DFT results

MgCdZn2Se4 (space group #111)
functional: GW (G₀W₀@HSE06)
computed bandgap energy: 2.9 eV

HfPb2GeO8 (space group #71), fixed HfSn2GeO8 cell
functional: DSH
computed bandgap energy: 3.5 eV